MACE-MPA-0 (machine-learned potential) run on CdCaO2 [P3_121] (remark: without LO-TO splitting) finished: highest-frequency Γ mode without LO–TO splitting = 477 1/cm
r2SCAN+D3(BJ) run on Rb2SeO2F4 [I4/m], in the Rb2TeO2F4 lattice (remark: doubtful; without LO-TO splitting) finished: highest-frequency Γ mode without LO–TO splitting = 858 1/cm
PET-OMat-S (machine-learned potential) run on ZnCuAuTi [F-43m] (remark: without LO-TO splitting) finished: highest-frequency Γ mode without LO–TO splitting = 213 1/cm
DFT-HSE06 run on ZnTi3 [I4/mmm] (remark: without LO-TO splitting) finished: highest-frequency Γ mode without LO–TO splitting = 280 1/cm
DFT (LDA) run on CaGeSeO6 [P312] (remark: without LO-TO splitting) finished: highest-frequency Γ mode without LO–TO splitting = 729 1/cm
PET-OMAD-S (machine-learned potential) run on ScP2 [P6/mmm] (remark: without LO-TO splitting) finished: highest-frequency Γ mode without LO–TO splitting = 216 1/cm
DFT-r2SCAN run on SbNO [P32] (remark: without LO-TO splitting) finished: highest-frequency Γ mode without LO–TO splitting = 864 1/cm
DFT-HSE06 run on NbLuN2 [P6_3/mmc] (remark: without LO-TO splitting) finished: highest-frequency Γ mode without LO–TO splitting = 694 1/cm
DFT-HSE06 run on FeTlB2O6 [R-3], in the InFeB2O6 lattice (remark: without LO-TO splitting) finished: highest-frequency Γ mode without LO–TO splitting = 1282 1/cm
DFT-PBEsol run on CuSrGe [P6_3/mmc], +0.8% (11-20) biaxial strain (remark: without LO-TO splitting) finished: highest-frequency Γ mode without LO–TO splitting = 228 1/cm
DFT-PBEsol run on SnGa2ZnN4 [I-4] (remark: without LO-TO splitting) finished: highest-frequency Γ mode without LO–TO splitting = 651 1/cm
PET-MAD-S 1.6 (machine-learned potential) run on ZnAlZr [I4mm] (remark: without LO-TO splitting) finished: highest-frequency Γ mode without LO–TO splitting = 272 1/cm
PET-OMat-S (machine-learned potential) run on Ga2FeTe4 [P-42m], uniaxial strain ∥ [001]: -2.4% (remark: not the ground state; without LO-TO splitting) finished: highest-frequency Γ mode without LO–TO splitting = 213 1/cm
SevenNet-l3i5+D3(BJ) (machine-learned potential) run on Mo2WS5Te [P3m1], +1% (0001) biaxial strain (remark: without LO-TO splitting) finished: highest-frequency Γ mode without LO–TO splitting = 444 1/cm
SG4 run on magnesium nitride (Mg3N2) [P6_3/mmc], -2.25% (0001) biaxial strain (remark: without LO-TO splitting) finished: highest-frequency Γ mode without LO–TO splitting = 702 1/cm
DFT-r2SCAN run on Be3Zn2SeTe4 [R3m], -0.75% uniaxial strain along [11-20] (remark: without LO-TO splitting) finished: highest-frequency Γ mode without LO–TO splitting = 519 1/cm
BEEF-vdW run on Al2Rh3Y [P6/mmm] (remark: without LO-TO splitting) finished: highest-frequency Γ mode without LO–TO splitting = 406 1/cm
HISS run on RuV2Ti [F-43m], under 9 GPa (remark: without LO-TO splitting) finished: highest-frequency Γ mode without LO–TO splitting = 313 1/cm
rVV10 run on ordered TiS0.5Se0.5Te [P3m1] (remark: without LO-TO splitting) finished: highest-frequency Γ mode without LO–TO splitting = 320 1/cm
DFT-HSE06 run on CaPbF4 [I4_1/amd] (remark: without LO-TO splitting) finished: highest-frequency Γ mode without LO–TO splitting = 359 1/cm
DFT-r2SCAN run on Pt2B [Pnnm] (remark: without LO-TO splitting) finished: highest-frequency Γ mode without LO–TO splitting = 586 1/cm
DFT-r2SCAN run on RbO2Cl [Cmcm] (remark: without LO-TO splitting) finished: highest-frequency Γ mode without LO–TO splitting = 829 1/cm
r2SCAN+D3(BJ) run on ScSbSe3 [P21/m], +1% uniaxial strain along [100] (remark: without LO-TO splitting) finished: highest-frequency Γ mode without LO–TO splitting = 269 1/cm
DFT-PBEsol run on Na2Rh [Fm-3m], at 4 GPa (remark: doubtful; without LO-TO splitting) finished: highest-frequency Γ mode without LO–TO splitting = 203 1/cm